RPBE predicts that a 2-atom Sn cluster on Ru(0001), with a quarter layer of O in hcp hollows (2×2) (lowest form found, unreacted with the surface) (remark: the same calculation in r2SCAN+rVV10 missed its lab check) has a per-atom dissociation energy of the supported cluster into isolated adatoms of -0.10 eV, an energy required to detach a single atom from the cluster onto the bare surface as an isolated adatom of -0.21 eV and a binding energy per atom relative to free atoms (positive = bound) of 3.36 eV.

optB88-vdW//rev-vdW-DF2 gives the SiC/Rh(211) adsorption system (remark: the same calculation in rev-vdW-DF2 missed its lab check) a formation energy referenced to gas-phase CH₄, SiH₄ and H₂ of -0.28 eV.

r2SCAN gives an interstitial copper impurity in amorphous hydrogenated carbon (a-C:H, 36% H) (charge: +1, configurational average over supercells) (remark: the glass is a bond-switching model) a Bader net charge qB of Cu at the initial site of the migration path of 0.61 e, a total magnetic moment in the initial state of migration of 0 μ_B, a shortest interatomic distance to Cu in the initial state of migration of 2.02 angstrom and a host strain energy at the start of the migration path of -0.33 eV.

rev-vdW-DF2 predicts that Mo(111) slab with a CH adsorbate layer (surface cell area 1.2 nm²) has a work function at a coverage of 0.8 per nm² of 4.19 eV, an average Bader charge per adsorbate at a coverage of 0.8 nm⁻² of -1.03 e, a work function at a coverage of 3.3 per nm² of 3.97 eV, an average Bader charge per adsorbate at a coverage of 3.3 nm⁻² of -1.06 e, a work function at a coverage of 5.8 per nm² of 3.78 eV and an average Bader charge per adsorbate at a coverage of 5.8 nm⁻² of -1.06 e.

HSE06//r²SCAN+rVV10 predicts that rearranged OH-terminated amorphous InGaZnO₄ after adsorption of 5.2 HF/nm² (1.16 nm² surface cell) (remark: a rebuilt layer, which a real surface needn't reach; one patch of a glass that a learned potential made) has a modification-induced vacuum level shift, measured against the potential deep inside the slab of 0.87 eV.

ωB97X-D3(BJ) gives gaseous AlCl2(OEt)⁺ (doublet, cation of: dichloro(ethoxo)aluminium) a Hirshfeld atomic charge of Al of 0.69 e, a Hirshfeld charge q(Cl) per atom of -0.08 e, a q_Hirshfeld(OEt) of 0.47 e, an Al Hirshfeld spin population of 0.02, an integrated spin density on each Cl atom (Hirshfeld partitioning) of 0.02 and an integrated Hirshfeld spin density on the ethoxo ligand of 0.95.

HSE06 predicts that oxygen vacancy with incorporated nitrogen near the interface between amorphous Al₂O₃ and the amorphous InGaZnO₄ beneath it (0.2 Å into the a-InGaZnO₄ from interface 1) (remark: one site in one model; a lower structure may be missing; includes a wider rearrangement of the stack; not checked against measurements) has an energy released on binding a free N atom, with the defect in charge state +2 both before and after of 2.94 eV, a N binding energy with EF at the valence band edge of a-InGaZnO₄ (free-atom reference, positive = bound) of 6.61 eV and a N binding energy with EF at midgap of a-InGaZnO₄ (free-atom reference, positive = bound) of 3.98 eV.

HSE06 predicts that O vacancy in amorphous In–Ga–Zn–O with a cation ratio In:Ga:Zn of 1:1:2 (N = 162 atoms, sample 4) (remark: a learned potential made the glass; not checked against measurements; the RPA puts such levels lower in energy) has a +2/0 transition level depth below the conduction band edge, from the global-minimum site of each charge state of 0.12 eV.

HSE06 on r²SCAN+rVV10 geometries predicts that the 180° domain wall on (21-30) in wurtzite Al0.750Ga0.250N (an IDB* with a kink every 2½ cells, whose step moves those kinks, one random arrangement of 216 sites) (remark: not checked against measurements) has an EDW of 306 mJ/m².

ωB97M-V//ωB97X-D3(BJ) predicts that the gas-phase dissociation Ta(NtBu)(OH)3⁺ → Ta(OH)3 + NtBu⁺ (rearranged) (remark: not checked against measurements) has a dissociation energy D_0 of 3.69 eV.

rev-vdW-DF2//r²SCAN+rVV10 gives 1,2,4-triazole adsorbed on 4H-SiC(0001), with one OH on each top Si atom (undissociated, 1.02 molecules/nm²) (remark: not checked against measurements; an idealized termination) an adsorption energy, defined as E(adsorbate/surface) − E(surface) − E(free adsorbate) of -0.54 eV.

HSE06 on r²SCAN geometries gives an O atom (bonded to 3 Ga; 2.66 Å from the defect) at an O vacancy (charge 0; the missing O was bonded to 3 Ga; nearest metals Ga at 1.3 Å, Ga at 1.7 Å, Ga at 2.4 Å, Ga at 3.3 Å and Ga at 3.7 Å) in amorphous Ga₂O₃ (a-Ga₂O₃) (remark: such values missed their lab check; a learned potential made the glass) a NQCC C_Q for ¹⁷O of 5.40 MHz.

r²SCAN+rVV10 predicts that MoCl5 adsorbed on a full inhibitor layer of 1,3-dimethylimidazol-2-ylidene (bound by IMe → C5H7N2* + ½ H2; 3.4 per nm²) on clean W(110) (1.48 nm² supercell) has a d_min(Cl_molecule–W_surface) of 2.58 angstrom, a height of the precursor Mo atom above the topmost heavy atom of the undisturbed layer of 0.8 angstrom and a net charge of the adsorbed molecule by Bader charge analysis of -1.59 e.

one-shot HSE06 on r²SCAN+rVV10 orbitals and geometries gives an isolated slab with 8 metal-atom layers built from bulk non-polar Pbcn HfO₂ in the (001) orientation (pristine surface, indexed using lattice parameters 4.9, 5.7 and 5.2 Å) (remark: this method missed its lab check; the k-mesh can miss a band edge) an ionization energy from the bulk VBM averaged over both surfaces of 8.42 eV.

HSE06 on r²SCAN+rVV10 geometries gives cation-codoped polar orthorhombic HfO₂ containing Y (12.5% of cation sites) and Nb (12.5% of cation sites) (zero external stress, random alloy modelled by one Hf₂₄Y₄Nb₄O₆₄ SQS) (remark: not checked against measurements) a computed Eg (counting any defect levels) of 4.54 eV.

RPBE//rev-vdW-DF2 gives the reaction Ir(MeCp)(chd)* + O* → Ir(cyclo[CH2CHCHCHCHCH])(MeCp)* + OH* on Ir(111) precovered with 7.4 O per nm² (1.61 nm² cell, chd: 1,3-cyclohexadiene) (remark: the barrier may be too high, as the path starts above the reactants' lowest state; the clean surface's cell may differ in width) an ETS(covered) − ETS(clean), both relative to the gas phase of 0.24 eV.

PBE0-D3(BJ)/SMD//B3LYP-D4 with 12 explicit outer waters gives the aqueous half-reaction [MoOCl(OH)2(H2O)2] + e⁻ ⇌ [MoCl(OH)4(H2O)]⁻ (remark: the method's mean absolute error on like measurements is 0.19 V) an E°_red (vs. SHE) of -0.41 V.

r²SCAN+rVV10 predicts that pseudomorphic Ta/W(110) has a film strain from lattice mismatch, own BCC (110) reference (+ = tensile, − = compressive) of -4.0 %.

PBE0-D3(BJ)//ωB97X-D3(BJ) predicts that the gas-phase dissociation APTES → CH3CH2OSi(OCH2CH3)CH2CH2CH2NH2 + OEt (parent molecule: (3-aminopropyl)triethoxysilane) (remark: not checked against measurements; a structure keeps a stray imaginary mode) has a ΔE_diss(0 K) of 4.81 eV.

ωB97M-V//ωB97X-D3(BJ) gives gaseous Rh(thf) (name: (tetrahydrofuran)rhodium) (remark: not checked against measurements; a ground state's spin is unsure) an adiabatic ionization energy of 5.76 eV.

ωB97M-V//PBE0-D3(BJ) gives the gas-phase reaction Ta(NEtMe)5 + H2S → Ta(NEtMe)4(SH) + HNEtMe (remark: not checked against measurements; the barrier from the reactants' complex may be much higher) a Δ‡H (one step, 298 K, from separated reactants) of 23.6 kJ mol⁻¹, a one-step Gibbs free energy barrier at 298 K and 1 bar relative to the separated reactants of 76 kJ mol⁻¹, a one-step Gibbs free energy barrier at 500 K and 1 bar relative to the separated reactants of 110 kJ mol⁻¹ and a one-step Gibbs free energy barrier at 700 K and 1 bar relative to the separated reactants of 144 kJ mol⁻¹.

ωB97M-V/SMD//B3LYP-D4 with 12 explicit outer waters gives the aqueous [MoF(OH)₅]²⁻ ion (triplet state, octahedral geometry) a net IAO charge on the outer-sphere waters of -0.66 e.

r²SCAN-D4//ωB97X-D3(BJ) gives the SnCl₂⁻ + OH channel of dissociative attachment to SnCl₂(OH) in the gas phase (remark: not checked against measurements) a thermochemical onset at 0 K of 0.29 eV.

HSE06 on r²SCAN geometries predicts that Mo interstitial migration in ditungsten carbide [P3̄1m] (remark: not checked against measurements; a hybrid on so coarse a k-mesh is unreliable in a metal) has a barrier to migration parallel to the (001) plane of 0.85 eV.